- MoW₂GeC₄ in P3m1, no. 156: PET-OMat-S (machine-learned potential) shear modulus (VRH average) 48.39 GPa, Young's modulus (Voigt–Reuss–Hill average) 134.8 GPa, elastic stiffness coefficient c11 260.8 GPa, elastic stiffness coefficient c12 158.8 GPa, elastic stiffness coefficient c13 171.3 GPa, elastic stiffness coefficient c33 405.0 GPa
- HgSn₃Pb₂Se₆ in Cm, no. 8: PBEsol shear modulus (VRH average) 19.67 GPa, Young's modulus (Voigt–Reuss–Hill average) 52.75 GPa, ν (Hill average) 0.341, polycrystalline longitudinal sound velocity 3.280 km/s, polycrystalline transverse sound velocity 1.611 km/s, Debye temperature from elastic constants 180.9 K
- Zr₂La₂O₅Te₂ in I4/mmm, no. 139: MACE-MPA-0+D3(BJ) (machine-learned potential) (remark: doubtful: it relaxed to a cell whose proportions differ from the given one's by over 8%) shear modulus (VRH average) 39.61 GPa, Young's modulus (Voigt–Reuss–Hill average) 105.0 GPa, elastic stiffness coefficient c11 176.3 GPa, elastic stiffness coefficient c12 73.68 GPa, elastic stiffness coefficient c13 65.51 GPa, elastic stiffness coefficient c33 145.3 GPa
- InAlSe2 in C2/m: PET-OMAD-S (machine-learned potential) shear modulus (VRH average) 12.65 GPa, Young's modulus (Voigt–Reuss–Hill average) 31.86 GPa, ν (Hill average) 0.259, polycrystalline longitudinal sound velocity 2.973 km/s, polycrystalline transverse sound velocity 1.695 km/s, Debye temperature from elastic constants 184.1 K
- SbGa₃N₂As₂ in P3m1, no. 156: PET-MAD-S 1.6 (machine-learned potential) (remark: doubtful: this method may have relaxed the cell to another structure than the given one) shear modulus (VRH average) 23.15 GPa, Young's modulus (Voigt–Reuss–Hill average) 60.67 GPa, elastic stiffness coefficient c11 100.7 GPa, elastic stiffness coefficient c12 35.34 GPa, elastic stiffness coefficient c13 27.68 GPa, elastic stiffness coefficient c33 97.77 GPa
- InB₄PSb₂As₂ in P1, no. 1: PET-OMAD-S (machine-learned potential) shear modulus (VRH average) 68.65 GPa, Young's modulus (Voigt–Reuss–Hill average) 168.6 GPa, highest Γ-point phonon frequency of the simulation cell 651.1 cm^-1, energy relative to the composition-weighted average of InB₄PSb₄ and InB₄PAs₄ in their I-4 forms 23.42 meV atom⁻¹, ν (Hill average) 0.228, empirically estimated Vickers hardness 10.37 GPa
- ordered Mg₀.₅Zn₀.₅Ga₂O₄ in R3m, no. 160: PET-MAD-S 1.6 (machine-learned potential) shear modulus (VRH average) 86.97 GPa, Young's modulus (Voigt–Reuss–Hill average) 225.7 GPa, elastic stiffness coefficient c11 330.6 GPa, elastic stiffness coefficient c12 132.3 GPa, elastic stiffness coefficient c13 105.4 GPa, elastic stiffness coefficient c33 324.2 GPa
- ordered Cs₀.₅K₁.₅AuSb in Pm, no. 6: MACE-MPA-0 (machine-learned potential) shear modulus (VRH average) 7.48 GPa, Young's modulus (Voigt–Reuss–Hill average) 19.84 GPa, ν (Hill average) 0.326, polycrystalline longitudinal sound velocity 2.412 km/s, polycrystalline transverse sound velocity 1.225 km/s, Debye temperature from elastic constants 122.7 K
- SnMg₄S₅ in Immm, no. 71: PET-OMAD-S (machine-learned potential) shear modulus (VRH average) 44.52 GPa, Young's modulus (Voigt–Reuss–Hill average) 110.1 GPa, ν (Hill average) 0.236, polycrystalline longitudinal sound velocity 6.219 km/s, polycrystalline transverse sound velocity 3.655 km/s, Debye temperature from elastic constants 454.0 K
- Ba₂CN₂Cl₂ in C2/m, no. 12: SevenNet-0+D3(BJ) (machine-learned potential) shear modulus (VRH average) 10.66 GPa, Young's modulus (Voigt–Reuss–Hill average) 29.26 GPa, highest Γ-point phonon frequency of the simulation cell 2042 cm^-1, ν (Hill average) 0.373, polycrystalline longitudinal sound velocity 3.766 km/s, polycrystalline transverse sound velocity 1.697 km/s
- HfVN2 in P-6: PET-MAD-S 1.6 (machine-learned potential) shear modulus (VRH average) 179.4 GPa, Young's modulus (Voigt–Reuss–Hill average) 440.4 GPa, elastic stiffness coefficient c11 522.9 GPa, elastic stiffness coefficient c12 135.6 GPa, elastic stiffness coefficient c13 97.66 GPa, elastic stiffness coefficient c33 731.4 GPa
- CsGeSb in P3m1, no. 156: PBEsol shear modulus (VRH average) 15.63 GPa, Young's modulus (Voigt–Reuss–Hill average) 39.56 GPa, elastic stiffness coefficient c11 55.75 GPa, elastic stiffness coefficient c12 16.62 GPa, elastic stiffness coefficient c13 18.11 GPa, elastic stiffness coefficient c33 38.99 GPa
- Al₂NiMo in P4/mmm, no. 123: HSE06 (remark: doubtful: differences from other cells or methods may come from unequal k-meshes, smearings or other settings) shear modulus (VRH average) 98.36 GPa, Young's modulus (Voigt–Reuss–Hill average) 249.5 GPa, elastic stiffness coefficient c11 276.9 GPa, elastic stiffness coefficient c12 139.1 GPa, elastic stiffness coefficient c13 120.6 GPa, elastic stiffness coefficient c33 299.5 GPa
- Ni₃Ca₂SrSi₆ in C2/m, no. 12: MACE-MPA-0 (machine-learned potential) shear modulus (VRH average) 54.15 GPa, Young's modulus (Voigt–Reuss–Hill average) 135.1 GPa, highest Γ-point phonon frequency of the simulation cell 360.9 cm^-1, energy relative to the composition-weighted average of SrNiSi₂ and CaNiSi₂ in their R-3m forms 6.843 meV atom⁻¹, ν (Hill average) 0.248, polycrystalline longitudinal sound velocity 6.393 km/s
- ordered RbVBr₀.₅Cl₂.₅ in Amm2, no. 38: PBEsol (remark: not the ground state) shear modulus (VRH average) 7.52 GPa, Young's modulus (Voigt–Reuss–Hill average) 20.12 GPa, ν (Hill average) 0.339, polycrystalline longitudinal sound velocity 2.950 km/s, polycrystalline transverse sound velocity 1.457 km/s, Debye temperature from elastic constants 166.9 K
- Mo2RuCu in P4mm: PET-OMAD-S (machine-learned potential) shear modulus (VRH average) 53.76 GPa, Young's modulus (Voigt–Reuss–Hill average) 150.6 GPa, elastic stiffness coefficient c11 286.7 GPa, elastic stiffness coefficient c12 248.8 GPa, elastic stiffness coefficient c13 209.2 GPa, elastic stiffness coefficient c33 377.1 GPa
- CuSbSn in F-43m, no. 216: PBEsol shear modulus (VRH average) 15.75 GPa, Young's modulus (Voigt–Reuss–Hill average) 44.13 GPa, elastic stiffness coefficient c11 129.9 GPa, elastic stiffness coefficient c12 46.98 GPa, elastic stiffness coefficient c44 7.11 GPa, ν (Hill average) 0.401
- WScN₃ in P2₁/m, no. 11: PET-OMAD-S (machine-learned potential) shear modulus (VRH average) 52.63 GPa, Young's modulus (Voigt–Reuss–Hill average) 133.0 GPa, ν (Hill average) 0.264, polycrystalline longitudinal sound velocity 4.940 km/s, polycrystalline transverse sound velocity 2.798 km/s, Debye temperature from elastic constants 390.2 K
- InRu₃Ti₄ in P4/mmm, no. 123: PET-OMat-S (machine-learned potential) shear modulus (VRH average) 64.09 GPa, Young's modulus (Voigt–Reuss–Hill average) 170.3 GPa, elastic stiffness coefficient c11 250.8 GPa, elastic stiffness coefficient c12 120.1 GPa, elastic stiffness coefficient c13 133.2 GPa, elastic stiffness coefficient c33 215.6 GPa
- TiZnAl in P-6m2: SevenNet-l3i5 (machine-learned potential) shear modulus (VRH average) 40.00 GPa, Young's modulus (Voigt–Reuss–Hill average) 108.6 GPa, elastic stiffness coefficient c11 195.1 GPa, elastic stiffness coefficient c12 138.2 GPa, elastic stiffness coefficient c13 89.79 GPa, elastic stiffness coefficient c33 149.7 GPa
- Nb₅Hf in C2/m, no. 12: PET-MAD-S 1.6 (machine-learned potential) shear modulus (VRH average) 25.56 GPa, Young's modulus (Voigt–Reuss–Hill average) 71.50 GPa, ν (Hill average) 0.399, polycrystalline longitudinal sound velocity 4.005 km/s, polycrystalline transverse sound velocity 1.644 km/s, Debye temperature from elastic constants 208.3 K
- GaAgZnTe₃ in Cm, no. 8: PBEsol shear modulus (VRH average) 19.41 GPa, Young's modulus (Voigt–Reuss–Hill average) 51.42 GPa, ν (Hill average) 0.324, polycrystalline longitudinal sound velocity 3.550 km/s, polycrystalline transverse sound velocity 1.810 km/s, Debye temperature from elastic constants 196.0 K
- ordered AlP₀.₂As₀.₈ in I-4m2, no. 119: GFN1-xTB (tight binding) shear modulus (VRH average) 29.67 GPa, Young's modulus (Voigt–Reuss–Hill average) 77.67 GPa, elastic stiffness coefficient c11 115.1 GPa, elastic stiffness coefficient c12 32.72 GPa, elastic stiffness coefficient c13 55.16 GPa, elastic stiffness coefficient c33 92.96 GPa
- ScLiCl₄ in P2/m, no. 10: rVV10 shear modulus (VRH average) 10.11 GPa, Young's modulus (Voigt–Reuss–Hill average) 26.05 GPa, ν (Hill average) 0.288
- BaCdF4 in Cmc21: PET-MAD-S 1.6 (machine-learned potential) shear modulus (VRH average) 16.86 GPa, Young's modulus (Voigt–Reuss–Hill average) 44.53 GPa, ν (Hill average) 0.320, polycrystalline longitudinal sound velocity 3.464 km/s, polycrystalline transverse sound velocity 1.782 km/s, Debye temperature from elastic constants 231.2 K
- Li2MgCdN2 in R3m: BEEF-vdW shear modulus (VRH average) 51.79 GPa, Young's modulus (Voigt–Reuss–Hill average) 130.1 GPa, elastic stiffness coefficient c11 156.6 GPa, elastic stiffness coefficient c12 38.81 GPa, elastic stiffness coefficient c13 71.44 GPa
- ZrSn3SSe7 in P3m1: rVV10 shear modulus (VRH average) 18.32 GPa, Young's modulus (Voigt–Reuss–Hill average) 46.76 GPa, elastic stiffness coefficient c11 98.57 GPa, elastic stiffness coefficient c12 27.65 GPa, elastic stiffness coefficient c13 17.18 GPa
- ordered Mg₀.₆Zn₀.₄O in R-3m, no. 166: PET-OMAD-S (machine-learned potential) shear modulus (VRH average) 94.30 GPa, Young's modulus (Voigt–Reuss–Hill average) 239.6 GPa, elastic stiffness coefficient c11 326.8 GPa, elastic stiffness coefficient c12 106.0 GPa, elastic stiffness coefficient c13 92.00 GPa, elastic stiffness coefficient c33 333.2 GPa
- AlNi₂Mo in P4/mmm, no. 123: PET-OMAD-S (machine-learned potential) shear modulus (VRH average) 88.97 GPa, Young's modulus (Voigt–Reuss–Hill average) 233.0 GPa, elastic stiffness coefficient c11 306.2 GPa, elastic stiffness coefficient c12 144.1 GPa, elastic stiffness coefficient c13 170.1 GPa, elastic stiffness coefficient c33 256.7 GPa
- ScCrCu₂O₄ in C2/m, no. 12: r²SCAN shear modulus (VRH average) 54.52 GPa, Young's modulus (Voigt–Reuss–Hill average) 147.0 GPa, highest Γ-point phonon frequency of the simulation cell 746.1 cm^-1, largest local spin magnetic moment μ_spin 2.624 μ_B, ν (Hill average) 0.348, polycrystalline longitudinal sound velocity 6.794 km/s
- Bi₃SbSe₆ in Pm, no. 6: PET-MAD-S 1.6+D3(BJ) (machine-learned potential) shear modulus (VRH average) 19.54 GPa, Young's modulus (Voigt–Reuss–Hill average) 49.31 GPa, highest Γ-point phonon frequency of the simulation cell 191.8 cm^-1, energy relative to the composition-weighted average of Bi₂Se₃ and Sb₂Se₃ in their R-3m forms -0.408 meV atom⁻¹, ν (Hill average) 0.262
- Y₃Sc₄N₇ in Immm, no. 71: PBEsol shear modulus (VRH average) 141.3 GPa, Young's modulus (Voigt–Reuss–Hill average) 339.9 GPa, ν (Hill average) 0.203, polycrystalline longitudinal sound velocity 8.573 km/s, polycrystalline transverse sound velocity 5.236 km/s, Debye temperature from elastic constants 741.1 K